crystal; space group; system; theory; remark; Hf-177 isotropic HFCC [MHz]; ¹⁷⁷Hf anisotropic hyperfine parameter b (A∥ = a + 2b) [MHz]
monoclinic HfO2; -; Y-Zr pair (Y_Hf–Zr_Hf), charge 0, spin 1/2, about C1 symmetry, nucleus: Hf with 7 O at 2.04 to 2.21 Å, 2.14 Å from the atom with the most spin; DFT-HSE06; the isotropic part lacks core polarization; -18.0; -0.77
ordered Hf0.5Zr0.5O2; Pc; F-Sr pair (F_O–Sr_Hf), polar orthorhombic phase, Hf and Zr in alternate (001) planes, charge 0, spin 1/2, on the O site with 2 Hf and 1 Zr at a mean 2.11 Å, about C1 symmetry, nucleus: Hf with 7 O at 2.01 to 2.25 Å, 2.19 Å from the atom with the most spin; DFT-HSE06; "this charge is never the stable one; the defect's images may have set the spin's place; the isotropic part lacks core polarization"; -24.2; -0.77